Simulation summary

At the r2SCAN level, ScMoN3 (space group #63) (remark: without LO-TO splitting) shows an ω_max(Γ) of 932 cm-1.
At the PET-OMat-S (machine-learned potential) level, antiperovskite Sc3InN (space group Pm-3m) (-3.6% uniaxial strain along [110], other dimensions held) (remark: without LO-TO splitting) shows an ω_max(Γ) of 517 cm-1.
According to PBEsol, HfNi2P2 (space group #164) (remark: without LO-TO splitting) has an ω_max(Γ) of 386 cm-1.
According to rVV10, AsSeCl (space group #11) (remark: without LO-TO splitting) has an ω_max(Γ) of 251 cm-1.